HSE06 (partly with r2SCAN force constants) + T-matrix and Boltzmann transport gives Y on Si's site in beta-Si3N4 (P63/m) (charge -1, no free-carrier scattering, 1e20 defects/cm³, averaged over directions) (remark: the same calculation in r2SCAN missed its lab check on dopants that give free carriers; the defect's scattering is probably a little low; this method makes the pure crystal's conductivity far too high) a phononic thermal conductivity kph at 200 K of 69.9 W/m·K, a phononic thermal conductivity kph at 400 K of 46.4 W/m·K and a phononic thermal conductivity kph at 600 K of 35.9 W/m·K.

harmonic transition-state theory on optB88-vdW//rev-vdW-DF2 predicts that the H-transfer step from adsorbed (CH3)3CNH2 to the Ir(111) surface, (CH3)3CNH2* → CH3C(CH2)(CH3)NH2* + H* (remark: the same calculation in rev-vdW-DF2 missed its lab check on barriers) has a lg(k_fwd/s⁻¹) at 200 °C of 5.7, a lg(k_fwd/s⁻¹) at 300 °C of 6.9, a lg(k_fwd/s⁻¹) at 400 °C of 7.8, a lg(k_rev/s⁻¹) at 300 °C, site-normalised, unit coverages of 5.1 and a log10 of the reactive sticking probability at 300 °C of 0.0.

LAK on r2SCAN geometries predicts that an O atom (bonded to 4 In at 2.17 to 2.29 Å) in non-crystalline In-Zn oxide of metal composition In:Zn = 5:1 (defect-free, quenched sample 2) (remark: such values missed their lab check; a learned potential made the glass) has a nuclear quadrupole coupling constant C_Q of ¹⁷O of 2.56 MHz.

dielectric-dependent range-separated hybrid r2SCAN gives O on S's site in free-standing monolayer MoS2 (2H) under 2% biaxial compression a thermodynamically stable charge state with the Fermi level at mid-gap of 0.00 e and a q of the only stable charge state of 0.00 e.

r2SCAN+rVV10 predicts that the 180° domain wall on (10-10) in wurtzite Al0.167Sc0.417Ga0.417N (the zigzag inversion boundary IDB*, one random arrangement of 216 sites) (remark: not checked against measurements) has an areal energy density of the domain wall of 184 mJ/m² and an average Peierls-type barrier for one-step motion of a flat domain wall of 276 mJ/m².

rev-vdW-DF2//r2SCAN+rVV10 gives the reaction Hf(OCH3)2* + 2 F* → Hf vacancy + HfF2(OCH3)2(g) at a top Hf atom (originally bonded to 6 F) on HfF4 in the amorphous phase (1.39 nm² cell) (remark: not checked against measurements; one site of one small amorphous model) an etch product desorption energy of 2.92 eV.

r2SCAN+rVV10 gives an isolated F atom adsorbed on the clean α-Al2O3(0001) surface a nearest-neighbour distance to O at the saddle point for the most facile hop of 2.05 angstrom, an elevation above the unadsorbed surface's outermost atom at the activated state of the easiest hop of 1.69 angstrom, a Bader partial charge at the lowest-barrier hop's transition state of -0.43 e and an abs(μ_spin) on the adatom (Hirshfeld, easiest-hop saddle) of 0.56 μ_B.

ωB97M-V//ωB97X-D3(BJ) predicts that gaseous WFCl2⁺ (cation of: dichlorofluorotungsten) (remark: a ground state's spin is unsure) has a lowest-energy spin multiplicity of 3.